First-principles data

According to r2SCAN, MoDy3O7 in C222_1, orthorhombic (remark: 4f moments left out; the magnetic order is undecided) has a magnetic moment of 0.09 μB/atom. According to r2SCAN, WSn8Al15O32 in P1, triclinic has a volume of 14.3 Å³/atom.